1. Hf2MnSi2 [P4/mbm, No. 127]: r²SCAN log moment slope with log volume 1.43, hydrostatic bulk modulus 138 GPa
2. Sc3Co2Ni [P4/mmm, No. 123]: r²SCAN interband ε2 (0.5 eV) 17, interband ε2 (0.75 eV) 18, interband ε2 (1 eV) 21, interband ε2 (1.25 eV) 17, interband ε2 (1.5 eV) 15, interband ε2 (2 eV) 12